Measurements on undoped InN (zincblende, F-43m) find a band gap of 0.61 eV (direct).
Q: What does PBEsol0 give for gallium at the indium position (Ga_In) in InN [F4̄3m] (1 in 16)?
A: The theoretical widest gap near the Fermi level is 1.172 eV and the theoretical gap between filled and empty levels is 1.172 eV.

Task: estimate the r2SCAN result for Cu2ZnSiS2Se2 [C2].
Answer: theoretical widest gap near the Fermi level 1.238 eV and theoretical gap between filled and empty levels 1.238 eV

Task: estimate the HSE06 result for selenium at the bromine position (Se_Br) (site 1 of 4) in CsTlBr₄ [P2₁2₁2₁] (6.25% Se) (remark: doubtful: a missing or small moment may come from starting with too little spin, or none).
Answer: theoretical widest gap near the Fermi level 0.845 eV, theoretical gap between filled and empty levels 0.000 eV, net spin moment of the cell 0.000 μB and largest spin moment on one atom 0.000 μB

Q: What does PBEsol give for a neutral silicon vacancy (V_Si) in MgZnSiO₄ [C2/m] (28-atom cell)?
A: The theoretical widest gap near the Fermi level is 2.938 eV and the theoretical gap between filled and empty levels is 0.000 eV.

Measurements on AgAlO2 (orthorhombic β, Pna21) find a band gap of 2.95 eV.
Task: estimate the evGW0@PBEsol result for AgAlO₂ [P6₃/mmc].
Answer: theoretical widest gap near the Fermi level 2.761 eV and theoretical gap between filled and empty levels 2.761 eV

Task: estimate the HSE06 result for In substituting for Zn in K2ZnGe2O6 [C2221] (1 in 4).
Answer: theoretical widest gap near the Fermi level 4.097 eV and theoretical gap between filled and empty levels 0.000 eV

In the lab, undoped GeS2 (phase not stated) shows a band gap of 3.4 eV.
Task: estimate the B3PW91 result for silicon at the germanium position (Si_Ge) in GeS₂ [I4̄2d] (1 in 16).
Answer: theoretical widest gap near the Fermi level 4.153 eV and theoretical gap between filled and empty levels 4.153 eV

Q: What does r2SCAN give for a neutral Ge-on-Se antisite (3-fold site) in Ge7SSe2Te4 [Cm] (42-atom cell)?
A: The theoretical widest gap near the Fermi level is 0.441 eV.

Q: What does r2SCAN give for a neutral Mn vacancy in NaMnO4 [P21/c] (24-atom cell) (remark: doubtful: the moment doesn't fit the electron count, so bands are partly filled on this k-mesh)?
A: The theoretical widest gap near the Fermi level is 1.619 eV and the theoretical gap between filled and empty levels is 0.000 eV.

Q: What does r2SCANh give for Zr₂Pt₃S₅Se₅ [P3m1]?
A: The theoretical widest gap near the Fermi level is 0.745 eV and the theoretical gap between filled and empty levels is 0.745 eV.

Q: What does HSE06 give for Mg2HfTiN4 [P2/m]?
A: The theoretical widest gap near the Fermi level is 1.591 eV and the theoretical gap between filled and empty levels is 1.591 eV.

Task: estimate the HSE06 result for neutral interstitial hydrogen (Hᵢ) in BeHg₃S₄ [Cm] (32-atom cell).
Answer: theoretical widest gap near the Fermi level 1.106 eV and theoretical gap between filled and empty levels 0.000 eV